{"compound": "Mg8V5O16", "space_group": "P1", "method": "r2SCAN+U", "modulus of rigidity (G) [GPa]": 87, "Young's modulus E [GPa]": 221}
{"compound": "NiAs-type ScTe", "method": "r2SCAN", "modulus of rigidity (G) [GPa]": 37, "Young's modulus E [GPa]": 94}
{"compound": "Rb2NaSbSe4", "space_group": "I-42m", "method": "r2SCAN+rVV10", "modulus of rigidity (G) [GPa]": 9, "Young's modulus E [GPa]": 23}
{"compound": "Nb48BeSi15", "space_group": "P1", "method": "r2SCAN", "modulus of rigidity (G) [GPa]": 77, "Young's modulus E [GPa]": 204}